DFT results

CrMnGaC (P-3m1, #164) was studied in r2SCAN, where its resistivity times mean free path along worst axis equals 52.6 ×10⁻¹⁶ Ω m².
Ti2Pt2InBi (I-42d, #122) was studied in r2SCAN shifted to the HSE06 gap, where its refractive index at 589 nm (across c) equals 5.80 and its refractive index at 589 nm (along c) equals 6.03.
NaAgCuBr5 (C2/c, #15) was studied in r2SCAN+U+rVV10, where its mean Bader charge (Na) equals 0.90 e, its mean Bader charge (Ag) equals 0.67 e, its mean Bader charge (Cu) equals 0.75 e and its mean Bader charge (Br) equals -0.46 e.
Within r2SCAN, Mg10In6Ga (P-31m) is found to have a formation energy of -0.08 eV/atom.
Within r2SCAN, Ti3CrIn2C2 (P3m1, #156) is found to have an interband ε2 (0.5 eV) of 27, an interband ε2 (0.75 eV) of 28, an interband ε2 (1 eV) of 29, an interband ε2 (1.25 eV) of 22, an interband ε2 (1.5 eV) of 24 and an interband ε2 (2 eV) of 22.
Within r2SCAN shifted to the HSE06 gap, KZnPd2F8 (P-1, #2) is found to have a refractive index at long wavelengths of 2.51, an electronic permittivity of 6.30, a refractive index at 589 nm of 1.57, a birefringence at long wavelengths of 1.671, a birefringence at 589 nm of 0.837 and an onset of direct absorption at 1 per μm of 0.65 eV.
Within r2SCAN shifted to the HSE06 gap, RbLiTeO4 (I-4) is found to have a refractive index at long wavelengths of 1.62, an electronic permittivity of 2.63, a refractive index at 589 nm of 1.65, a birefringence at long wavelengths of 0.003, a birefringence at 589 nm of 0.004 and a Abbe number of 36.
Y2CF2 (P-3m1) was studied in r2SCAN, where its elastic constant (C11) equals 229 GPa, its elastic constant (C12) equals 77.3 GPa, its elastic constant (C13) equals 82.5 GPa, its elastic constant (C33) equals 181 GPa, its elastic constant (C44) equals 86.8 GPa and its elastic constant (C14) equals 10.3 GPa.
Within r2SCAN+rVV10, LaPrI6 (Amm2, #38) is found to have an electron mass (along b) of 0.86 m_e, an electron mass (along a) of 1.3 m_e and an electron mass (along c) of 1.7 m_e.
Bi3OTe3 (P63/m, #176) was studied in r2SCAN+rVV10, where its formation energy equals -0.39 eV/atom.
CsTe4 (P21/c) was studied in r2SCAN+rVV10, where its field gradient Vzz (Cs) equals 2.05 ×10²¹ V/m², its field gradient's asymmetry (Cs) equals 0.63, its quadrupole coupling size (Cs) equals 0.170 MHz and its highest NQR line (Cs) equals 0.035 MHz.
Ni2In-type rubidium sulphide was studied in r2SCAN+rVV10, where its distance to the next valence band equals 0.32 eV.